DFT results

With HSE03, we obtain for Nb<sub>6</sub>RhGa [Pm-3] a density of states within about 0.2 eV of the Fermi level of 0.961 states/eV per atom.